Calculated properties

Task: estimate the HISS result for orthorhombic MgRh₂Si (Cmcm).
Answer: computed band gap 0.00 eV

Task: estimate the DFT-PBEsol result for the (110) surface of fluorite-type PtSn₂ (Fm-3m) (thickness t = 9.1 Å).
Answer: computed band gap 0.00 eV

Task: estimate the DFT-HSE06 result for triclinic Zr₆TeSSe₁₀ (P1).
Answer: computed band gap 0.87 eV

Task: estimate the DFT-HSE06 result for hexagonal NbIrIn (P-62m).
Answer: computed band gap 0.00 eV

Q: What does DFT-HSE06 give for trigonal PdAuIn₂ (P-3m1)?
A: The computed band gap is 0.00 eV.

Q: What does HISS give for the (100) surface of tetragonal CsCdAs (P4/nmm) (thickness t = 9.2 Å)?
A: The computed band gap is 1.06 eV.

Task: estimate the DFT (LDA) result for the (101) surface of tetragonal Zr₅Ru₄Ni (P4/mmm) (thickness t = 9.5 Å).
Answer: computed band gap 0.00 eV

Task: estimate the DFT-PBEsol result for the (001) surface of monoclinic Cs₂PuO₂Cl₄ (C2/m) (thickness t = 11.8 Å).
Answer: computed band gap 0.21 eV

Task: estimate the r²SCAN+rVV10 result for a freestanding sheet of rhombohedral MnC₂O₆ (R-3) (2-layer stack).
Answer: computed band gap 2.37 eV

Q: What does HSE03 give for monoclinic ordered Pb₂SnSTe₀.₅Se₁.₅ (Cm)?
A: The computed band gap is 0.21 eV.

Task: estimate the r²SCAN+SOC result for the (010) surface of orthorhombic ordered Ta₀.₅Nb₀.₅W₃ (Imm2) (thickness t = 4.5 Å).
Answer: computed band gap 0.00 eV

Q: What does DFT-HSE06 give for the (100) surface of orthorhombic Ba₂CdSb₂ (Cmc2₁) (thickness t = 4.9 Å)?
A: The computed band gap is 1.65 eV.

Task: estimate the rVV10 result for a freestanding sheet of monoclinic Cu₂TiTe₃ (P2₁/m) (number of layers: 1).
Answer: computed band gap 0.00 eV

Task: estimate the DFT-PBEsol result for orthorhombic Ca₂Co₂SiN (Immm).
Answer: computed band gap 0.00 eV

Q: What does DFT-HSE06 give for a (001) surface slab of CsBH₄ (~14 Å thick, indexed on the ordered crystal's axes, outermost H replaced by Br)?
A: The computed band gap is 0.00 eV.

Q: What does DFT-HSE06 give for the (010) surface of monoclinic ordered Sn₀.₂₅Ge₀.₇₅Se₀.₇₅Te₀.₂₅ (Cm) (thickness t = 8.1 Å)?
A: The computed band gap is 1.34 eV.